DFT results

## scheelite-type YVO4, -3% uniaxial deformation along [001]
TM results
remark: doubtful
directional harmonic mean hole mass ⟨1/m_h*⟩⁻¹: 2.282 m₀

## rock-salt ZnO (space group Fm-3m, #225)
PBEsol+D3(BJ) results
remark: doubtful
directional harmonic mean hole mass ⟨1/m_h*⟩⁻¹: 0.746 m₀
lab value: ZnO (wurtzite, P63mc): hole mass 0.59 m_e

## ZnInGaSe2Te2 (space group C2, #5)
DFT (PBEsol) results
directional harmonic mean hole mass ⟨1/m_h*⟩⁻¹: 0.191 m₀
isotropic shear modulus μ (Hill approximation): 19.23 GPa
aggregate Young's modulus Y (VRH): 48.66 GPa
Voigt-Reuss-Hill Poisson ratio ν_VRH: 0.265
longitudinal wave velocity of the polycrystalline aggregate: 3.297 km/s

## InGaAl5P7 (space group R3m, #160)
DFT (PBEsol) results
directional harmonic mean hole mass ⟨1/m_h*⟩⁻¹: 0.380 m₀
isotropic shear modulus μ (Hill approximation): 43.96 GPa
aggregate Young's modulus Y (VRH): 112.1 GPa
elastic stiffness coefficient c11: 149.9 GPa
elastic stiffness coefficient c12: 53.77 GPa

## Pb2SnHf3O9 (space group P4/mmm, #123)
DFT (PBEsol) results
directional harmonic mean hole mass ⟨1/m_h*⟩⁻¹: 0.453 m₀

## SrB2O4 (space group Cccm)
DFT (PBEsol) results
directional harmonic mean hole mass ⟨1/m_h*⟩⁻¹: 2.196 m₀
isotropic shear modulus μ (Hill approximation): 56.14 GPa
aggregate Young's modulus Y (VRH): 142.2 GPa
median of the optical transition energies: 13.12 eV
Voigt-Reuss-Hill Poisson ratio ν_VRH: 0.267

## C6Cl2N4S2 (space group P21/c), at 2 GPa
r2SCAN+D3(BJ)-ATM results
directional harmonic mean hole mass ⟨1/m_h*⟩⁻¹: 3.005 m₀

## Mo3S4Se2 (space group Cm, #8), P = 6 GPa
r2SCAN+D3(BJ) results
directional harmonic mean hole mass ⟨1/m_h*⟩⁻¹: 0.587 m₀

## ZnAlInS2Te2 (space group C2)
DFT-LDA results
remark: doubtful
directional harmonic mean hole mass ⟨1/m_h*⟩⁻¹: 0.314 m₀

## InAlO3 (space group R3c, #161), (0001)-plane biaxial strain: -1.5%, cell clamped out of plane
optB88-vdW results
directional harmonic mean hole mass ⟨1/m_h*⟩⁻¹: 2.290 m₀

## YLuLa2O6 (space group P-3m1, #164)
vdW-DF-C09 results
remark: doubtful
directional harmonic mean hole mass ⟨1/m_h*⟩⁻¹: 3.917 m₀

## ordered Mg0.5Cd0.5SiAs2 (space group I-4, #82)
PBEsol+D3 results
directional harmonic mean hole mass ⟨1/m_h*⟩⁻¹: 0.211 m₀
isotropic shear modulus μ (Hill approximation): 29.40 GPa
aggregate Young's modulus Y (VRH): 77.50 GPa
elastic stiffness coefficient c11: 106.2 GPa
elastic stiffness coefficient c12: 52.67 GPa

## Y2Si2O7 (space group Fd-3m), -1% uniaxial strain along [110]
SCAN results
remark: doubtful
directional harmonic mean hole mass ⟨1/m_h*⟩⁻¹: 1.493 m₀

## InAl3STe5 (space group Cm)
rVV10 results
directional harmonic mean hole mass ⟨1/m_h*⟩⁻¹: 0.403 m₀

## MgCu2SiSSe3 (space group Cm, #8), biaxial ε_∥ = +0.8%, (001) plane
MS2 results
directional harmonic mean hole mass ⟨1/m_h*⟩⁻¹: 0.547 m₀

## SiF4 (space group C2/c, #15), constrained to the GeF4 lattice
r2SCAN meta-GGA results
remark: doubtful
directional harmonic mean hole mass ⟨1/m_h*⟩⁻¹: 6.934 m₀

## Cd6S2SeTe3 (space group Cm)
mTASK results
directional harmonic mean hole mass ⟨1/m_h*⟩⁻¹: 0.345 m₀

## ordered Sc0.75In0.25N (space group C2/c, #15)
DFT (PBEsol) results
directional harmonic mean hole mass ⟨1/m_h*⟩⁻¹: 0.567 m₀

## Be3Zn4S5Se2 (space group R3m, #160), shear strain of +4.5% between the [1-100] and [0001] directions
DFT (PBEsol) results
directional harmonic mean hole mass ⟨1/m_h*⟩⁻¹: 0.532 m₀
energy relative to the unstrained structure: 3.941 meV per atom
τ_shear: 1.565 GPa

## Ge4SeF6 (space group R3, #146)
r2SCAN+rVV10 results
directional harmonic mean hole mass ⟨1/m_h*⟩⁻¹: 0.701 m₀

## ordered Sr0.5Ca0.5Cu2O2 (space group I-4m2, #119), shear strain of +6.75% between the [100] and [001] directions
mBJ results
remark: doubtful: the cells may differ in a second way, such as a distortion that only some of them made, so their differences needn't come from the stated change
directional harmonic mean hole mass ⟨1/m_h*⟩⁻¹: 4.629 m₀

## KAgHgS2 (space group C2/m, #12)
r2SCAN meta-GGA results
remark: doubtful
directional harmonic mean hole mass ⟨1/m_h*⟩⁻¹: 0.336 m₀

## RbMgCuTe2 (space group I-4m2, #119), uniaxially strained by +3% along [110], zero transverse strain
DFT (PBEsol) results
remark: doubtful
directional harmonic mean hole mass ⟨1/m_h*⟩⁻¹: 0.554 m₀

## Ga4B3N6P (space group R3m, #160)
r2SCAN meta-GGA results
directional harmonic mean hole mass ⟨1/m_h*⟩⁻¹: 0.387 m₀

## C5N4 (space group R3c, #161), (11-20)-plane biaxial strain: +3%, cell clamped out of plane
rev-vdW-DF2 results
remark: doubtful
directional harmonic mean hole mass ⟨1/m_h*⟩⁻¹: 3.127 m₀

## C4Br4S3 (space group P-1, #2), biaxial ε_∥ = +0.75%, (010) plane
HSE06+D3 results
remark: doubtful
directional harmonic mean hole mass ⟨1/m_h*⟩⁻¹: 3.283 m₀

## Cu2SrSnSe4 (space group I-42m, #121)
r2SCAN meta-GGA results
directional harmonic mean hole mass ⟨1/m_h*⟩⁻¹: 0.689 m₀

## Cd6S5Te (space group R3), -0.5% uniaxial strain along [1-100]
EV93 results
directional harmonic mean hole mass ⟨1/m_h*⟩⁻¹: 0.521 m₀

## LaCN2Cl (space group P21/m), -3.6% biaxial strain in the (001) plane
DFT (PBEsol) results
remark: doubtful
directional harmonic mean hole mass ⟨1/m_h*⟩⁻¹: 0.901 m₀

## rhombohedral perovskite LaCrO3
DFT (PBEsol) results
remark: doubtful
directional harmonic mean hole mass ⟨1/m_h*⟩⁻¹: 4.307 m₀

## Xe (space group Fm-3m, #225), P = 4.5 GPa
r2SCAN+D3(BJ) results
directional harmonic mean hole mass ⟨1/m_h*⟩⁻¹: 0.793 m₀

## C4H5N3O2 (space group P1, #1), uniaxially strained by +3% along [100], zero transverse strain
rVV10 results
directional harmonic mean hole mass ⟨1/m_h*⟩⁻¹: 1.582 m₀